Calculated properties

Task: estimate the r2SCAN+rVV10 result for orthorhombic SrTa₂O₆(101) covered by hexagonal Cr₂AlC(0001).
Answer: minimum distance across the interface d_min 1.84 Å and interfacial dipole 2.32 eV